Calculated properties

monoclinic Ba4PdPtCl2 [No. 10]; r2SCAN+rVV10; absorption of a small sphere in water (400 to 700 nm): 13 μm²/μm³; absorption of a small sphere in water (700 to 1350 nm): 14 μm²/μm³
tetragonal Nb2Co [No. 140]; r²SCAN; absorption of a small sphere in water (400 to 700 nm): 10 μm²/μm³; absorption of a small sphere in water (700 to 1350 nm): 3.1 μm²/μm³
CuAu4Ge [C2/m]; r²SCAN; absorption of a small sphere in water (400 to 700 nm): 17 μm²/μm³; absorption of a small sphere in water (700 to 1350 nm): 3.3 μm²/μm³
ThRh2 [P63/mmc]; r²SCAN; absorption of a small sphere in water (400 to 700 nm): 8.9 μm²/μm³; absorption of a small sphere in water (700 to 1350 nm): 2.8 μm²/μm³
tetragonal Mg3Au13 [No. 99]; r²SCAN; absorption of a small sphere in water (400 to 700 nm): 27 μm²/μm³; absorption of a small sphere in water (700 to 1350 nm): 1.5 μm²/μm³
orthorhombic Ba4InSn3 [No. 25]; r²SCAN; absorption of a small sphere in water (400 to 700 nm): 14 μm²/μm³; absorption of a small sphere in water (700 to 1350 nm): 4.1 μm²/μm³
orthorhombic CrIr [No. 65]; r²SCAN; absorption of a small sphere in water (400 to 700 nm): 6.4 μm²/μm³; absorption of a small sphere in water (700 to 1350 nm): 3.0 μm²/μm³
monoclinic SrIrO3 [No. 15]; r²SCAN; absorption of a small sphere in water (400 to 700 nm): 1.9 μm²/μm³; absorption of a small sphere in water (700 to 1350 nm): 14 μm²/μm³